DFT results

DFT (r2SCAN) run on Co on a Sc site at the Σ3 (112)[1-10] symmetric tilt grain boundary of L1_2-ordered Al3Sc, solute on the Sc site 3.5 Å away from the interface plane, boundary area of 1.64 nm² per solute atom (remark: not checked against measurements) finished: segregation energy from a substitutional site in bulk Al3Sc (negative if bound) = -0.32 eV